Computed values

Cr$_{2}$PbK$_{2}$O$_{8}$ in R$\bar{3}$m, #166, point defect V$_\text{O}^{0}$ (site 1 of 2), supercell size: 26 atoms, reference: pure elements by BEEF-vdW (remark: doubtful: it includes the strain energy of another functional's geometry) => E$_{form}$ 3.94 eV
Sn2Ge2Si3 in P1, Sb substituting for Si (site 5 of 6), 1 in 12 by r²SCAN => unit-cell parameter a 4.190 Å, b-axis lattice constant 7.168 Å, unit cell dimension c 12.37 Å, mean dopant–neighbour distance over the 4 closest atoms 2.711 Å, atomic volume change ΔΩ/Ω$_{0}$ 2.371 %
Cu$_{3}$Ag in C2/m, #12, point defect Pd$_\text{Cu}$ (next to 4 Ag and 8 Cu), 8.33% Pd substitution by PBEsol => N(E) within ~0.4 eV of E$_{F}$ 0.293 states/eV per atom
PdGdSb in P6$_{3}$mc, #186, (10$\bar{1}$0) surface plane, 7.9 Å thick by HSE06 (remark: doubtful) => E$_{vac}$ − E$_{CBM}$ 4.28 eV
NiC$_{4}$N$_{2}$H$_{8}$O$_{4}$ in C2/m, #12, two-dimensional crystal, layer count 1 by PBEsol+U+SOC => VBM depth below vacuum 5.93 eV
SnCu$_{2}$SrSb$_{2}$ in P$\bar{3}$m1, #164, point defect V$_\text{Sb}^{0}$, supercell size: 24 atoms, reference: pure elements by HSE06 (remark: doubtful: it includes the strain energy of another functional's geometry) => E$_{form}$ 2.68 eV
Al$_{3}$Ga$_{3}$PAs$_{5}$ in P1, #1, point defect P$_\text{Al}^{0}$ (site 2 of 3), 24 atoms per supercell by r²SCAN => average outward displacement of the defect's nearest neighbors 0.043 Å, largest displacement magnitude among host-lattice atoms 0.086 Å
Hf2ZrTiN4 in R-3m, (11-20) surface, 7.9 Å film by r²SCAN => surface energy γ 2.87 J m⁻²
RuCaC in P4/nmm, #129 by LDA => N(E) within ~0.4 eV of E$_{F}$ 0.453 states/eV per atom
B1 InAs, point defect Pd$_\text{In}$, on 1 of 16 sublattice sites by r²SCAN (remark: doubtful) => energy of substitution -0.10 eV
Ga4NAs3 in Pm by r²SCAN => unit-cell parameter a 6.228 Å, b-axis lattice constant 3.796 Å, unit cell dimension c 6.593 Å
CoCuS$_{2}$ in R$\bar{3}$m, #166, (11$\bar{2}$0) surface plane, 11.6 Å thick by r²SCAN => average nearest-neighbour interatomic distance 2.156 Å, distance between the top and bottom atomic planes of the slab 10.03 Å, separation of the closest pair of atoms 2.127 Å
ordered Mg$_{0.25}$Zn$_{0.75}$O, slab model of the (100) surface, about 11 Å thick, with cadmium in place of the outermost zinc by HSE12 => E$_{vac}$ − E$_{CBM}$ 2.15 eV
Cd$_{4}$NaAs$_{3}$ in R$\bar{3}$m, #166 by rev-vdW-DF2 => N(E) within ~0.4 eV of E$_{F}$ 0.090 states/eV per atom
BeH2O2 in P212121, As substituting for O (site 2 of 2), 1 in 16 by r²SCAN (remark: doubtful: the cell isn't fully relaxed) => total spin magnetic moment of the cell 1 μ_B, largest atomic spin magnetic moment 0.093 μ_B
SnGe$_{2}$STe$_{2}$ in Pm, #6 by r²SCAN => unit-cell parameter a 7.513 Å, b-axis lattice constant 4.130 Å, unit cell dimension c 11.04 Å